DFT results

Within vdW-DF2, GaMe adsorbed on bare Cu(111) (molecular adsorption, coverage 1.14 nm⁻²) is found to have a shortest adsorbate–surface Ga–Cu distance of 2.50 Å.